DFT results

formula, symmetry, case, method, "nearest-neighbour Cd–P distance, charge state 0 [angstrom]", "distance of the Cd atom from the lattice site, charge 0 [angstrom]", "nearest-neighbour Cd–P distance, charge state -1 [angstrom]", "distance of the Cd atom from the lattice site, charge -1 [angstrom]"
zinc-blende AlP, F-43m, Cd on Al's site, HSE06, 2.47, 0.07, 2.49, 0.04